{"compound": "Si(100)-(2×1):H with one H bonded to each Si of every dimer", "system": "band of the antisymmetric Si-O stretch of O bonded to C and Si (mixed with the skeletal bend at Si bonded to C, two O and Si; one mode per cell) at the reacting site after the step Si-H* + Si(nPr)(OMe)3 → Si-Si(nPr)(OMe)2* + MeOH, 1.2 nm² surface cell", "method": "rev-vdW-DF2", "remark": "the product may have lower forms", "mean length of the stretching bonds [Å]": 1.663}
{"compound": "Q³ α-cristobalite SiO2(101) surface (4.9 SiOH nm⁻²)", "system": "band of the O-H stretch of OH bonded to Si (2 modes per cell) at the reacting site before the step O-H* + SiH2I2 → O-SiH2I* + HI, 1.6 nm² surface cell", "method": "r2SCAN+rVV10", "mean length of the stretching bonds [Å]": 0.964, "Cartesian force constant between the bond's two atoms (along the bond) [eV/Å²]": 48.9}